Simulation summary

| Crystal | Symmetry | Theory | Bulk modulus [GPa] |
|---|---|---|---|
| Cl₆KRbTi | I4̄, no. 82 | PET-OMAD-S+D3(BJ) (machine-learned potential) | 21 |